Computed values

1. Br-decorated Ge dangling-bond defect (two Ge-Ge back bonds, one Ge-O back bond) close to the Ge(001)-GeO2 interface, 0.8 Å into the Ge from interface 1: HSE06 (remark: one site in one model; the site was built around H, so may be tight; a lower structure may be missing; not checked against measurements) binding energy of Br relative to a free Br atom (positive if bound), charge state 0 before and after binding 1.84 eV, Br detachment energy to a free atom (electron chemical potential at the Ge valence band top, positive if bound) 1.84 eV, bromine binding energy referenced to the free atom for a Fermi level in the middle of the germanium band gap (positive when bound) 1.76 eV, energy gained on binding a free bromine atom when the Fermi level lies at the conduction band minimum of germanium 1.43 eV
2. Si DB (N_3 back-bonds) with added Br near the SiO2/Si3N4 interface, 6.8 Å into the amorphous Si3N4 from interface 1: r²SCAN (remark: one site in one model; a nearby site is lower; a lower state of another sort isn't counted; the site was built around H, so may be tight; a lower structure may be missing; not checked against measurements) binding energy of Br relative to a free Br atom (positive if bound), charge state 0 before and after binding 2.77 eV